Calculated properties

compound & symmetry & case & method & result & experiment \\
\hline
orthorhombic IrCoWV & Pmmm & - & r²SCAN & ε2 at 0.5 eV excluding the intraband (Drude) term 51; ε2 at 0.75 eV excluding the intraband (Drude) term 35; ε2 at 1 eV excluding the intraband (Drude) term 32; ε2 at 1.25 eV excluding the intraband (Drude) term 38; ε2 at 1.5 eV excluding the intraband (Drude) term 40; ε2 at 2 eV excluding the intraband (Drude) term 38 & - \\
orthorhombic Sn2IrCa & Cmcm & 119Sn Mössbauer spectrum & r²SCAN & δIS (Sn, rel. to CaSnO3 or SnO2) 1.75 mm/s; quadrupole splitting ΔEQ of Sn -1.18 mm/s; principal EFG component Vzz at the Sn site 14.1 ×10²¹ V/m²; EFG asymmetry parameter η at the Sn site 0.26 & - \\
monoclinic InIr2Ca2 & C2/c & - & r²SCAN & minimum Ir–Ir interatomic distance 2.46 Å; distance between the nearest iridium and indium atoms 2.69 Å; distance between the nearest calcium and iridium atoms 2.98 Å & - \\
CuPH2Se4 & P1 & - & r²SCAN & electron effective mass mn* (density of states) 2.2 m₀; effective density of states in the conduction band at room temperature 8.2e+19 cm^-3; gap to the next-higher conduction band 1.10 eV; effective hole mass 1.5 m₀; valence-band density-of-states effective mass 1.9 m₀; effective density of states at the valence band edge at room temperature 6.7e+19 cm^-3 & - \\
orthorhombic Ti5Ge2Si2 & Cmce & - & r²SCAN & average volume per atom 16 Å^3/atom & - \\
tetragonal AgHfGe & I4/mmm & - & r²SCAN & volume-normalised absorption cross-section of a small spherical particle in water over 400–700 nm 14 μm²/μm³; volume-normalised absorption cross-section of a small spherical particle in water over 700–1350 nm 6.0 μm²/μm³ & - \\
monoclinic BeBrF & P21/c & - & r²SCAN+rVV10 & average volume per atom 19 Å^3/atom & - \\
ZnS & P3m1 & - & r²SCAN & shear modulus G 35.6 GPa; Young's modulus E 92.8 GPa; Poisson ratio (ν) 0.30; theoretical density 4.13 g/cm³; bulk modulus 78.4 GPa; universal anisotropic index 0.26 & ZnS (cubic, F-43m): shear modulus = 33 GPa (293 K, polycrystal average from single-crystal data); ZnS (phase not stated): Young's modulus = 75 GPa (polycrystal, CVD), bulk modulus = 77 GPa; ZnS (sphalerite, F-43m): Poisson's ratio = 0.29 (CVD material); ZnS (wurtzite, P63mc): density = 4 g/cm³ \\
monoclinic Bi4Pd2Ni & C2/m & - & r²SCAN & distance between the nearest nickel and bismuth atoms 2.71 Å; distance between the nearest palladium and bismuth atoms 2.77 Å & - \\
tetragonal Al4PtCo3 & P4/mmm & - & r²SCAN & product of resistivity and electron mean free path along the least favourable axis 23.3 ×10⁻¹⁶ Ω m²; transport spin polarization Pt 0.0 % & - \\
tetragonal Rh2Ca2GeSi & P4mm & - & r²SCAN & average volume per atom 20 Å^3/atom & - \\
trigonal SnAgTlF6 & P312 & - & HSE & computed band gap 4.6 eV & - \\
monoclinic Au6CuPd2 & C2/m & - & r²SCAN & color coordinate L* 83; redness (a*) 1; CIE 1976 b* coordinate 7; CIELAB chroma C* 7 & - \\
cubic Pd4CaSr & F-43m & - & r²SCAN & E_form -0.7 eV atom⁻¹ & - \\
tetragonal SnIr2SrSb & P4/nmm & - & r²SCAN & DOS(EF) (with SOC) 0.58 per eV per atom & - \\
RbCu2ThCl8 & P-1 & - & r²SCAN+U+rVV10 & distance to the convex hull 105 meV/atom; theoretical density 3.68 g/cm³; formation energy per atom including spin-orbit coupling -1.646 eV atom⁻¹ & - \\
monoclinic SrB2Cl8 & C2/c & - & r²SCAN+rVV10 shifted to the HSE06 gap & RI (589 nm, ⊥ bc plane) 1.71; refractive index along the c axis at 589 nm 1.72; real part of the refractive index for E ∥ b at 589 nm 1.73 & - \\
CaCo3(CO3)4 & P1 & - & r²SCAN+U & principal EFG component Vzz at the Ca site -1.83 ×10²¹ V/m²; EFG asymmetry parameter η at the Ca site 0.25; abs(CQ) for Ca 1.80 MHz; frequency of the uppermost Ca NQR line 0.384 MHz & - \\
Cs2YbBr2F2 & I4/mmm & - & r²SCAN+rVV10 & E_form -2.8 eV atom⁻¹ & - \\
Zr2Rh5In & Pbam & - & r²SCAN & abs(CQ) for In 56.9 MHz; frequency of the uppermost In NQR line 9.31 MHz & - \\
hexagonal cadmium(II) telluride & - & - & r²SCAN shifted to the HSE06 gap + SOC & ordinary-ray index of refraction at a wavelength of 589 nm 2.97; refractive index along the c axis at 589 nm 3.00 & CdTe (F-43m): refractive index = 2.75 (at 1400 nm), refractive index = 2.67 (below the gap) \\
trigonal NbHf3C2As2 & P3m1 & - & r²SCAN & normalized first moment of the occupied As 4s projected density of states about EF -11.23 eV; number of electrons in occupied 4p states per As atom 3.7; normalized first moment of the occupied As 4p projected density of states about EF -3.21 eV & - \\
Au3Ga2Te4 & C2/c & - & r²SCAN+rVV10 & number of electrons in occupied 5d states per Au atom 9.6; normalized first moment of the occupied Au 5d projected density of states about EF -4.27 eV; number of electrons in occupied 4s states per Ga atom 1.2; normalized first moment of the occupied Ga 4s projected density of states about EF -6.54 eV; number of electrons in occupied 4p states per Ga atom 2.0; number of electrons in occupied 5s states per Te atom 1.8 & - \\
rhombohedral Zr4P3S & R-3m & - & r²SCAN & shear modulus G 74.8 GPa; Young's modulus E 188 GPa; Poisson ratio (ν) 0.26; theoretical density 5.48 g/cm³; bulk modulus 130 GPa; universal anisotropic index 1.1 & - \\